Rb₂CuTaSe₄ in F222 | HSE06 | computed min. direct gap 2.85 eV
KNaO in P4/nmm | HSE06 | computed min. direct gap 3.85 eV | density 2.63 g/cm^3 | energy above the lowest-energy combination of other phases 10 meV atom⁻¹
La₇B₂N₉ in P3 | r²SCANh | computed min. direct gap 1.57 eV | density 6.41 g/cm^3 | energy above the lowest-energy combination of other phases 54 meV atom⁻¹
Pb₂HgCl₆ in Pmc2₁ | HSE06 | computed min. direct gap 3.40 eV
TlNbO4 in C2/c | r2SCAN | computed min. direct gap 2.58 eV
Lu₂PtS₄ in Cmmm | r2SCAN | computed min. direct gap 0.30 eV
Li₆BN₃ in R3̄m | HSE06 | computed min. direct gap 1.69 eV | density 1.66 g/cm^3
NaTbSe₂ in R3̄m | HSE06 (remark: 4f levels left out) | computed min. direct gap 3.60 eV
Cu₂O in Pn3̄m | HSE06 | computed min. direct gap 2.06 eV [lab value: band gap = 2.1 eV (298 K)]
YCuMgSe₂S in Cmcm | HSE06 | computed min. direct gap 2.24 eV | density 5.20 g/cm^3 | energy above the lowest-energy combination of other phases 56 meV atom⁻¹
Ni₂F₅ in P1̄ | r²SCAN+U | computed min. direct gap 1.52 eV
chalcopyrite-type NaPN₂ | HSE06 | computed min. direct gap 6.33 eV